Simulation summary

amorphous InGaZnO4, Zn atom (bonded to 5 O; 2.60 Å from the defect) at interstitial H (charge +1; as a hydroxyl; nearest metals In at 2.4 Å, Zn at 2.5 Å, Zn at 2.6 Å, In at 2.6 Å and Ga at 2.7 Å) by r2SCAN meta-GGA (remark: not checked against measurements; a learned potential made the glass; without the cell's charged background, about 0.2 eV higher per unit of positive charge; with the core hole its sign may differ) -> Zn 1s BE shift (initial state only) vs. mean Zn BE of the defect-free film 0.04 eV, defect-induced initial-state shift in the Zn 1s binding energy of the same atom 0.35 eV